Calculated properties

1. Zn3SeTe2 in Cc: HISS+SOC computed smallest direct gap 2.212 eV, hole mass (harmonic mean over directions) 0.279 m_e